{"formula": "GeS2", "sg": "I-42d", "case": "uniaxially strained by +3% along [001]", "xc": "WC", "calculated minimum direct band gap [eV]": 2.667}
{"formula": "CuF2", "sg": "Cmce", "case": "in the AuF2 lattice", "xc": "optB88-vdW", "mean density of states in a window of roughly ±0.2 eV centred on E_F [states/eV per atom]": 0.716}